Simulation summary

crystal, symmetry, system, method, remark, result
Al₃NiCo₂, "P4/mmm, tetragonal", -, AM05, -, electronic DOS in a window of about ±0.2 eV centered on the Fermi energy 0.580 states/eV per atom
MgNbZn2, Fm-3m, -, DFT (r2SCAN), -, mean atomic volume 16 A^3/atom
LiLa2AuO2Se2, P-4m2, +0.8% biaxial strain in the (001) plane, vdW-DF-C09, -, mean atomic volume 19 A^3/atom
IrBaSiO₆, "P312, trigonal", -2% [112̄0] uniaxial strain, DFT-PBEsol, doubtful; without LO-TO splitting, ω_max(Γ) 738 1/cm
Nb₂HfCN₂, "Immm, orthorhombic", -, optB88-vdW, -, calculated band gap 0.0 eV
RhLa₂CaSr, "P4/mmm, tetragonal", -, hybrid DFT (HSE06), -, calculated band gap 0.0 eV
chlorine (Cl), "P2₁/c, monoclinic", -, PBEsol0, -, calculated minimum vertical band gap 4.198 eV
antifluorite dicalcium silicide, -, -, hybrid DFT (HSE06), without LO-TO splitting, ω_max(Γ) 225 1/cm
MoTa₂V, "P4/mmm, tetragonal", -, DFT-PBEsol, -, ρ_0λ averaged over transport directions 5.002 10⁻¹⁶ Ω m²; basal-plane ρλ 4.958 10⁻¹⁶ Ω m²; ρλ product along [001] 5.093 10⁻¹⁶ Ω m²; isotropic Poisson ratio (VRH) 0.394; longitudinal sound velocity v_l (polycrystalline) 4.640 km/s; transverse sound velocity v_t of the polycrystalline aggregate 1.940 km/s
L21 Fe₂MnSi, -, "+1.6% (110) biaxial strain, out-of-plane dimension fixed", DFT (r2SCAN), doubtful; without LO-TO splitting, ω_max(Γ) 353 1/cm
SnRe₃, "Pm3̄n, cubic", -, PET-OMAD-S (machine-learned potential), -, lowest optical-branch frequency at the BZ center (negative for an imaginary mode) 29.12 1/cm
Sc₂Y₂Si₂N, "I4/mmm, tetragonal", -, r2SCAN+SOC, -, heat of formation -1.3 eV/atom